Calculated properties

When the reaction Si-Si + NH3 → Si-NH2 + H-Si of one molecule with one Si-Si bond in amorphous SiC:H with a hydrogen content of 42 at.% (simulation cell Si40C44H60) (at one 2.39 Å bond picked for a low transition state, with the attacked Si bonded to 2 C and 2 Si, and the leaving Si to 1 H, 2 C and 1 Si at angles of 98°, 116° and 116° to the bond) is calculated with rev-vdW-DF2 on r²SCAN+rVV10 geometries (remark: barely checked against measurements; the glass is a bond-switching model; probably about 0.2 eV too low, to judge by coupled cluster on molecules), the barrier height ΔE‡ relative to the infinitely separated molecule and glass is 1.38 eV and the activation energy relative to the molecule's lowest-energy state next to the bond is 1.26 eV.

When the reaction O-[C3H9Si]* + Ru(acac)3 → O-Ru(acac)2* + [C3H9Si]acac (Ru(acac)3 = tris(acetylacetonato)ruthenium) at a full inhibitor layer of (dimethylamino)trimethylsilane (bound by SiMe3(NMe2) + H* → SiC3H9* + C2H7N; 2.8 per nm²), less one molecule per cell, on amorphous SiO2 with 4.1 OH per nm² (1.45 nm² cell, gas at 10 Pa) is calculated with transition-state theory on optB88-vdW//r²SCAN+rVV10 (remark: not checked against measurements; a higher saddle may lie on the way; crowded by its periodic images; one patch of a glass that a learned potential made; the slab has a lower form; with estimated vibrations), the log10 of the forward rate constant from the adsorbed state (s⁻¹) at 250 °C is -22.2.

We ran B2GP-PLYP-D3(BJ)//ωB97X-D3(BJ) on the gas-phase dissociative ionization e⁻ + SiH(NHMe) → Si(NHMe) + H⁺ + 2 e⁻ (remark: not checked against measurements) and found that its thermochemical onset at 0 K is 16.70 eV.

We ran rev-vdW-DF2 on the reaction SiClF2* → SiF2* + Cl* on Ru/Si-terminated CsCl-type RuSi(110) (remark: this method missed its lab check) and found that its activation energy from the adsorbed reactant is 0.75 eV.